Simulation summary

HSE06 run on diamond cubic Si (space group Fd-3m), interstitial boron (B_{i}), charge 0, spin 1/2, about Cs symmetry, nucleus: Si with 4 Si at 2.35 to 2.36 Å, 5.61 Å from the atom with the most spin, mean of 2 alike (remark: this charge is never the stable one) finished: Voronoi spin population of the atom = 0.021 electrons, N_s↑ − N_s↓ in the atom's PAW sphere = 0.003 electrons, spin-up minus spin-down p occupation in the atom's PAW sphere = 0.006 electrons